Computed values

CSe2 (R-3m, rhombohedral)
functional: HSE06+D3
remark: doubtful
electron band mass: 1.40 mₑ